Calculated properties

ωB97M-V//ωB97X-D3(BJ) run on gaseous TiCl4(AsH3), name: (arsine)tetrachlorotitanium finished: Ti 3d share of the extra electron's orbital in the fragmented anion = 72 %, Cl 3p share of the extra electron's orbital in the fragmented anion = 19 %, share of the extra electron's orbital in the fragmented anion that lies outside the free atoms' occupied shells = 8 %, root-mean-square radius of the extra electron's orbital in the fragmented anion = 1.3 Å